We ran BEEF-vdW on Ni2AuGa in Fm-3m and found that its density of states within about 0.2 eV of the Fermi level is 0.610 states/eV per atom and its mean Fermi velocity is 5.237 10⁵ m/s. When FeGa2Si in P63/mmc (on the lattice of FeAl2Si) is calculated with DFT (r2SCAN), the density of states within about 0.2 eV of the Fermi level is 0.345 states/eV per atom. We ran DFT (LDA) on Au1 Ni2 Sn2 in P3m1, No. 156 (under 12 GPa pressure) and found that its density of states within about 0.2 eV of the Fermi level is 0.357 states/eV per atom. When F6 Tl2 V1 in Fm-3m, No. 225 (+1.6% axial strain in the [111] direction) is calculated with PBEsol+SOC (remark: doubtful: the average over energy may be far from the value at the Fermi level itself, and can even change the other way), the density of states within about 0.2 eV of the Fermi level is 0.866 states/eV per atom. We ran DFT (r2SCAN) on Ga2 Mg1 Ti1 in P4/mmm, No. 123 (+1.6% axial strain in the [001] direction) and found that its density of states within about 0.2 eV of the Fermi level is 0.345 states/eV per atom, its mean Fermi velocity is 5.632 10⁵ m/s, its energy relative to the unstrained cell is 2.047 meV/atom and its uniaxial stress, positive in tension is 2.509 GPa. We ran WC on Ge3 Pt1 Sr1 in I4mm, No. 107 (+3.6% strain along the [001] axis, no transverse cell relaxation) and found that its density of states within about 0.2 eV of the Fermi level is 0.335 states/eV per atom, its energy relative to the unstrained cell is 10.35 meV/atom and its uniaxial stress, positive in tension is 4.480 GPa. We ran HISS on Co2PtNi in I4/mmm (-2% biaxial strain in the (100) plane) (remark: doubtful: the run may have ended in a false, metastable or unconverged electronic or spin state) and found that its density of states within about 0.2 eV of the Fermi level is 0.293 states/eV per atom, its spin polarisation near the Fermi level is -36.19 %, its largest spin moment on one atom is 2.203 μB, its energy relative to the unstrained cell is 39.84 meV/atom and its mean in-plane stress, positive in tension is 0.075 GPa. When Bi1 Ni6 V1 in P4/mmm, No. 123 is calculated with HISS, the density of states within about 0.2 eV of the Fermi level is 0.476 states/eV per atom. When Hf1 Mo2 Ta1 in P4/mmm, No. 123 is calculated with TPSS, the density of states within about 0.2 eV of the Fermi level is 1.230 states/eV per atom and the mean Fermi velocity is 4.602 10⁵ m/s. We ran r2SCAN-L on C1 Hf2 Mg1 in R3m, No. 160 and found that its density of states within about 0.2 eV of the Fermi level is 0.628 states/eV per atom and its mean Fermi velocity is 3.536 10⁵ m/s. When Zr2VZn in P4/mmm is calculated with rVV10, the density of states within about 0.2 eV of the Fermi level is 1.446 states/eV per atom and the mean Fermi velocity is 2.561 10⁵ m/s. When Ta2Mo in Cmcm is calculated with AM05, the density of states within about 0.2 eV of the Fermi level is 0.821 states/eV per atom.